Simulation summary

Crystal & Case & Method & Remark & Result \\
\hline
m-HfO2 (001) slab in vacuum (P21/c, 8 cation layers) & after adsorption of 2 H2O per 26 Å² on each of the two surfaces & r2SCAN+rVV10 & the same calculation in HSE06 missed its lab check; sensitive to the arrangement of H; the k-mesh can miss a band edge & mean bulk-based ionization potential (IP) of the top and bottom surfaces 6.29 eV \\
free-standing (211) slab of antipolar orthorhombic (Pbca) ZrO2 with 5 cation layers & clean slab, indexed to a 10.1 × 5.3 × 5.1 Å bulk cell & one-shot HSE06 on r2SCAN+rVV10 orbitals and geometries & not checked against measurements; the k-mesh can miss a band edge & two-surface average ionization energy (IE) 7.80 eV; EA (average of both surfaces) 2.61 eV; theoretical band gap (counting any surface states) 5.2 eV \\